DFT results

Cu2S [P4_2/mnm] / r²SCAN+rVV10 / formation enthalpy -0.19 eV/atom; vs expt.: Cu2S (α): formation enthalpy = -79.5 kJ/mol (298.15 K)